Simulation summary

compound  space group  system  method  remark  bulk modulus [GPa]
cubic BaSnS<sub>3</sub>  Pm-3m  at 12 GPa  r²SCAN  -  114
orthorhombic NbV<sub>2</sub>Ge<sub>2</sub>Si<sub>4</sub>  Fmm2  -  GGA-PBEsol  -  170
Ca3Cu2Cd2P4  P-3m1  -  r²SCAN  -  70
hexagonal VPtGa  P6<sub>3</sub>/mmc  -  HSE  not the ground state; doubtful  198